the study of a defect in DD-RSH-CAM (with r2SCAN+rVV10's lattice and size correction) gives interstitial Al in BiIn2GaS6 (P21/m) a distance of the deepest charge transition level from the closer band edge, calculated with DD-RSH-CAM of 1.49 eV.